crystal; symmetry; functional; Hund's exchange JH of the frontier d bands from constrained RPA [eV]; interionic electron-transfer cost normalised to the hopping-induced spread of the orbitals; frontier d-band interaction-to-bandwidth ratio U/W (cRPA); on-site Coulomb repulsion U in the frontier d bands from constrained RPA [eV]
TiCl3; P-1; constrained RPA (on r2SCAN's bands without spin); 0.42; 3.23; 4.74; 4.2